DFT results

DFT (r2SCAN) predicts that V_O with 2 added H near the a-SiO$_2$/a-InGaZnO$_4$ interface (5.6 angstroms inside the SiO$_2$ (amorphous) from interface 1) (remark: one site in one model; includes a wider rearrangement of the stack; an unsure charge correction; the passivant doesn't stay bonded at the defect; not checked against measurements) has a ΔE of the passivation reaction with H$_2$ molecules as reference, E$_F$ = midgap of a-InGaZnO$_4$ (ΔE < 0 exothermic) of -1.48 eV. DFT (r2SCAN) gives H added to a threefold-coordinated C atom (bonded to three Si) near the interface of SiO$_2$ with the polar surfaces of 4H-SiC (model 4) (0.9 Å from the SiO$_2$/4H-SiC(000-1) C-face interface (interface 2), on the 4H-SiC side) (remark: one site in one model; a lower structure may be missing; the same calculation in HSE06 missed its lab check) a reaction energy ΔE for passivation with H$_2$ molecules as the atom reservoir (ΔE < 0 if exothermic, E$_F$ at midgap in 4H-SiC) of -2.02 eV.